First-principles data

When a neutral iron-on-copper antisite in FePt9Cu2 (space group P4/mmm, #123) (48-atom cell) is calculated with DFT (PBEsol) (remark: not the ground state), the density of states within about 0.4 eV of the Fermi energy is 0.891 states/eV per atom, the spin polarisation in the vicinity of the Fermi level is -10.92 %, the net spin magnetic moment per cell is 19.68 Bohr magnetons and the maximum local spin moment is 3.209 Bohr magnetons.